wurtzite GaN in P63mc, Mn on Ga's site, charge +2, spin 1, about C3v symmetry, nucleus: Ga with 4 N at 1.93 to 2.04 Å, 3.21 Å from the atom with the most spin, mean of 3 alike by DD-PBE0 on HSE06 geometries (remark: the isotropic part lacks core polarization) => A_iso(⁶⁹Ga) 19.1 MHz, ⁶⁹Ga anisotropic hyperfine parameter b (A∥ = a + 2b) 1.90 MHz
β-gallium oxide, pair made of N replacing O and a vacancy on the Ga sublattice (N_{O}–V_{Ga}), charge +3, spin 1/2, on the Ga site with 4 O at a mean 1.84 Å and the O site with 3 Ga at a mean 1.91 Å, about Cs symmetry, nucleus: Ga with 5 O at 1.89 to 2.05 Å, 3.52 Å from the atom with the most spin, mean of 2 alike by PBEsol on HSE06 geometries (remark: the isotropic part lacks core polarization) => A_iso(⁶⁹Ga) 35.2 MHz, ⁶⁹Ga anisotropic hyperfine parameter b (A∥ = a + 2b) 1.89 MHz
ZnGaInO<sub>4</sub> in P2/m, Tc-on-Ga substitution, Ga and Zn ordered in rows, charge +3, spin 1/2, about Cs symmetry, nucleus: Ga with 4 O at 1.84 to 1.91 Å, 3.3 Å from the atom with the most spin by PBEsol on HSE06 geometries (remark: the isotropic part lacks core polarization) => A_iso(⁶⁹Ga) 64.3 MHz, ⁶⁹Ga anisotropic hyperfine parameter b (A∥ = a + 2b) 2.77 MHz
gallium arsenide, P replacing Ga (P_{Ga}), charge +1, spin 1/2, about C3v symmetry, nucleus: Ga with 4 As at 2.44 to 2.49 Å, 2.49 Å from the atom with the most spin, mean of 3 alike by DD-PBE0 on HSE06 geometries (remark: rough, as it's sensitive to the k-mesh; the isotropic part lacks core polarization) => A_iso(⁶⁹Ga) -14.7 MHz, ⁶⁹Ga anisotropic hyperfine parameter b (A∥ = a + 2b) 0.40 MHz
zinc-blende GaP in F-43m, interstitial Ga, charge +2, spin 1/2, about Td symmetry, nucleus: Ga with 4 P at 2.33 to 2.47 Å and 1 Ga at 2.87 Å, 2.87 Å from the atom with the most spin, mean of 6 alike by HSE06 hybrid DFT (remark: the isotropic part lacks core polarization) => A_iso(⁶⁹Ga) 130 MHz, ⁶⁹Ga anisotropic hyperfine parameter b (A∥ = a + 2b) 3.42 MHz